compound  case  method  remark  result
NH2CH2CH2NH2 adsorbed on Al/Ni-terminated NiAl(110)  -  rev-vdW-DF2  -  shortest N-Al distance (adsorbate N, surface Al) 2.12 Å; d(N–C) in the adsorbate 1.48 Å; adsorbate C–C bond length 1.53 Å
SiMe2(NMe2)2 adsorbed on amorphous Al2O3 with 7.2 OH per nm²  coverage 0.90 per nm², intact  r2SCAN+rVV10  one small patch, and a learned potential made the glass; the surface is metastable, as it has a lower form  shortest adsorbate–surface N–Al distance 2.14 Å; shortest H···N hydrogen-bond distance (surface O-H donor) 1.72 Å; largest change in Si–N bond distance upon adsorption 0.106 Å; largest change in C–N bond distance upon adsorption 0.053 Å; largest change in Si–C bond distance upon adsorption -0.026 Å
CH$_{3}$NH$_{2}$ adsorbed on the Al-terminated Al$_{3}$Ta(110) surface  -  rev-vdW-DF2  -  shortest N-Al distance (adsorbate N, surface Al) 2.08 Å; d(C–H) in the adsorbate 1.10 Å; d(C–N) in the adsorbate 1.49 Å; d(N–H) in the adsorbate 1.03 Å
SiH(NMe2)3 adsorbed on bare AlN(10-10)  molecularly adsorbed at 1.08 per nm²  r2SCAN+rVV10  at best metastable, as a reacted form is lower in r2SCAN+rVV10  shortest adsorbate–surface N–Al distance 2.10 Å; largest change in Si–N bond distance upon adsorption 0.090 Å; largest change in C–N bond distance upon adsorption 0.052 Å; largest change in Si–H bond distance upon adsorption -0.031 Å
N(CH3)3 adsorbed on Al/Rh-terminated RhAl(110)  -  rev-vdW-DF2  -  shortest N-Al distance (adsorbate N, surface Al) 2.20 Å; d(C–N) in the adsorbate 1.48 Å
CH3N adsorbed on Al-terminated Al3Ti(110)  -  rev-vdW-DF2  -  shortest N-Al distance (adsorbate N, surface Al) 1.87 Å; shortest N-Ti distance (adsorbate N, surface Ti) 2.25 Å; d(C–H) in the adsorbate 1.10 Å; d(C–N) in the adsorbate 1.48 Å
CH$_{3}$NH$_{2}$ adsorbed on the Al-terminated RuAl(100) surface  -  rev-vdW-DF2  the program warned about an electronic state  shortest N-Al distance (adsorbate N, surface Al) 2.09 Å; d(C–H) in the adsorbate 1.10 Å; d(C–N) in the adsorbate 1.48 Å; d(N–H) in the adsorbate 1.03 Å
iPr-amd adsorbed on Al-terminated θ-CuAl2(001)  iPr-amd: N,N'-diisopropylacetamidinate  rev-vdW-DF2  -  shortest N-Al distance (adsorbate N, surface Al) 1.96 Å; max. C-C bond length (adsorbate) 1.53 Å; length of the longest C-N bond within the adsorbed species 1.49 Å
adsorbed N(CH$_{3}$)$_{2}$ on Al/Ir-terminated IrAl(110)  -  rev-vdW-DF2  -  shortest N-Al distance (adsorbate N, surface Al) 1.98 Å; shortest N-Ir distance (adsorbate N, surface Ir) 2.24 Å; length of the longest C-H bond within the adsorbed species 1.11 Å; length of the longest C-N bond within the adsorbed species 1.48 Å
adsorbed CH$_{3}$NH on Al/Sc-terminated Al$_{3}$Sc(111)  -  rev-vdW-DF2  -  shortest N-Al distance (adsorbate N, surface Al) 1.97 Å; shortest N-Sc distance (adsorbate N, surface Sc) 2.25 Å; d(C–H) in the adsorbate 1.10 Å; d(C–N) in the adsorbate 1.48 Å; d(N–H) in the adsorbate 1.03 Å